Within r²SCAN, N substituting for O, with H added, near the a-Al2O3/a-InGa3Zn2O8 interface (0.2 Å from interface 1 on the amorphous InGa3Zn2O8 side) (remark: one site in one model; not checked against measurements) is found to have a hydrogen binding energy with respect to interstitial H 5.5 Å into amorphous InGa3Zn2O8 (positive = bound), Fermi level at the conduction-band minimum of amorphous InGa3Zn2O8 of 1.35 eV.